* rhombohedral ordered Rb2Se0.5Te0.5 in R-3m, (11-20) surface, 11.6 Å thick: HSE06 mean distance to the closest neighbouring atom 3.458 Å, film thickness measured between the outermost atomic centers 8.911 Å, shortest interatomic distance 3.381 Å